Calculations on Rb<sub>2</sub>CaF<sub>4</sub> (I4/mmm) with EOM-CCSD yield a mean energy of the F centre's absorption band by EOM-CCSD of 3.21 eV, a photon energy of the lowest part of the F centre's band by EOM-CCSD of 2.95 eV and a splitting of the F centre's band by EOM-CCSD of 0.77 eV.